Computed values

monoclinic ordered Hf₀.₅Zr₀.₅O₂ [Pc], Si substitutional on Hf neighboring a vacancy on the O sublattice, ordered alloy, ground-state structure in each charge state by HSE (remark: not checked against measurements) -> relaxation volume (charge state -1, electron reservoir at the VBM) 2.8 Å^3, defect relaxation volume in charge state -1 at E_F = E_CBM 1.0 Å^3
aqueous [Ir(NH3)4(H2O)2]³⁺, octahedral, singlet by ωB97M-V/SMD//B3LYP-D4 with no outer waters -> E(HOMO) -10.246 eV, lowest virtual orbital energy ε_L (possibly a diffuse state) 0.449 eV, continuum solvation energy -1859.4 kJ/mol, total dipole moment (COM origin) 0.45 D
hexagonal ruthenium metal [P6₃/mmc], vacancy-mediated jump of one Nb solute atom into an adjacent vacant Ru site, 2.64 Å hop along (0.33, 0.67, 0.5) in fractional coordinates by RPBE (remark: not checked against measurements) -> forward hop barrier 0.94 eV
an isolated pair of neutral Cd and Os atoms, lowest electronic state found, classical scattering by the repulsive part of the potential, by centre-of-mass energy by scalar-relativistic MP2 (remark: not checked against measurements) -> momentum-transfer cross section at 100 eV 5.45 Å², momentum-transfer cross section at 300 eV 3.53 Å²